Computed values

Crystal, Space group, Case, Method, Result
Ba1 Ni1 Si1, -, "(001)-cut slab, approximately 8 Å thick, indexed in the unit cell of the ordered structure", BEEF-vdW, N(E) within ~0.2 eV of E_F 0.836 states/eV per atom
Al3 Nb2 Ru6 Ti1, Immm, -, PBEsol, volume 14.1 Å³/atom
Al3 Nb1 Pt3 Ti1, Pmm2, -, PET-OMAD-S (machine-learned potential), Voigt–Reuss–Hill shear modulus 75.55 GPa; isotropic Young's modulus in the Voigt–Reuss–Hill (VRH) scheme 196.7 GPa; maximum phonon frequency at Γ (simulation cell) 345.6 1/cm; alloy formation enthalpy from the Pmmn parent compounds Nb2Al3Pt3 and Ti2Al3Pt3 3.491 meV per atom; polycrystalline Poisson's ratio ν (Hill average) 0.302; longitudinal acoustic velocity (polycrystalline average) 4.928 km s⁻¹
Fe1 P1 Ti1, P-62m, "substitutional S impurity at the P site (next to 3 Fe and 6 Ti), substitution level 1/9", PBEsol, N(E) within ~0.4 eV of E_F 0.742 states/eV per atom
(110) Ba1 Pd1 S2 surface, Cmcm, film 17.0 angstroms in thickness, r²SCAN+rVV10, calculated band gap 0.64 eV
Al1 Nb1 O4, C2/c, -, r2SCAN, crystallographic density D_x 5.383 g/cc; mean nearest-neighbour distance 1.847 angstrom; unit-cell edge length a 6.277 angstrom; unit-cell parameter b 10.15 angstrom; lattice constant c 4.694 angstrom; β (conventional cell) 130.6 °
Ba2 Ir2 Si1 Sn1, P4mm, "neutral Si vacancy defect, cell size N_atoms = 24", vdW-DF-C09, N(E) within ~0.4 eV of E_F 0.640 states/eV per atom
CaMgGe, Pnma, "(001) surface, 4.1 Å film", MS-B86bl, IP 2.47 eV